[r²SCAN+rVV10] dicobalt hexacarbonyl tert-butylacetylene adsorbed on Ge(100)-(2×1), with one Cl on each dimer atom, coverage 0.78 per nm², intact: shortest adsorbate-surface H(ads)···Cl(surf) contact (non-bonded) = 2.85 Å